At the r2SCAN+rVV10 level, the etch step (*Ge)2(*GeI)GeI + H2O(g) → (*Ge)2(*GeI)Ge(OH) + HI(g) (H2O replacing I) on I-Ge(100) surface (2×1, 1 I on each dimer atom) (computational cell spanning 1.28 nm² in the surface plane) (remark: this method missed its lab check on barriers) shows an activation energy from the adsorbed state of 1.10 eV, a TS energy relative to isolated reactants of 0.78 eV, a reverse activation energy relative to the adsorbed products of 0.46 eV and an overall activation energy (maximum energy rise from any state to any later state, desorption included) of 1.10 eV.
At the r2SCAN+rVV10 level, the reaction O-Ni(iPr-amd)* + H2 → O-NiH* + HiPr-amd (co-reactant's ligand exchange; following O-H* + Ni(iPr-amd)2 → O-Ni(iPr-amd)* + HiPr-amd; the grafted Ni is bonded to one O and one OH of the surface; iPr-amd = N,N'-diisopropylacetamidinato) on α-cristobalite SiO2(101) with single silanols (one OH per surface Si) at 4.9 per nm² (cell cross-section 1.63 nm² parallel to the surface) (remark: this method missed its lab check on barriers; a spin crossing wasn't calculated; the reference surface isn't in its lowest form; the reference surface relaxed to a lower form; the saddle may be that of another motion; the surface has already gained unpaired spins) shows an activation energy from the adsorbed state of 0.86 eV.